DFT-PBEsol predicts that Tb2Ba3O5Cl2 [I4/mmm, tetragonal] (+1.2% equibiaxial strain in (110)) has a magnetic moment of 1.0 μB/atom.

DFT-PBEsol predicts that Co7Ti [P-6m2, hexagonal] (-1.5% equibiaxial strain in (0001)) has a magnetic moment of 1.0 μB/atom.